Simulation summary

NiAg7 [Fm-3m], magnesium incorporated on the silver sublattice (next to 12 Ag), sublattice concentration 1/28 / r2SCAN meta-GGA / near-Fermi-level density of states (DOS, window half-width ≈ 0.4 eV) 0.344 states/eV per atom
CaHf2Ni9 [C2/m] / OFR2 / near-Fermi-level density of states (DOS, window half-width ≈ 0.4 eV) 1.016 states/eV per atom / spin polarisation near the Fermi level -12.56 % / largest local magnetic moment (spin contribution) 0.167 μB
MgLa2Ir3Ge4 [C222], Sb substituting for Ge (site 1 of 3), 1 in 12 / r2SCAN+SOC / near-Fermi-level density of states (DOS, window half-width ≈ 0.4 eV) 0.520 states/eV per atom
Sc3PtZn3Si2 [P31m], neutral Xe interstitial, 27-atom cell / N12 (remark: doubtful) / near-Fermi-level density of states (DOS, window half-width ≈ 0.4 eV) 0.392 states/eV per atom